1. mercury(I) perrhenate [P2₁/c]: r2SCAN+SOC r2SCAN-calculated gap including spin-orbit effects 2.91 eV
2. sodium pentasulfide [Pnma]: r2SCAN+SOC r2SCAN-calculated gap including spin-orbit effects 2.00 eV
3. Ce₂LiNa₃S₆ [C2/m]: r2SCAN+SOC r2SCAN-calculated gap including spin-orbit effects 1.43 eV
4. barium tetrafluorostannate [Cmcm]: r2SCAN+SOC r2SCAN-calculated gap including spin-orbit effects 3.59 eV
5. Ba2BeP2 [Ibam]: r2SCAN+SOC r2SCAN-calculated gap including spin-orbit effects 0.74 eV
6. Be4Te3Se [P-4m2]: r2SCAN+SOC r2SCAN-calculated gap including spin-orbit effects 2.03 eV
7. SrB2Cl8 [C2/c]: r2SCAN+SOC r2SCAN-calculated gap including spin-orbit effects 6.03 eV
8. ClO₃Ra₂Sc [P4/nmm]: r2SCAN+SOC r2SCAN-calculated gap including spin-orbit effects 4.04 eV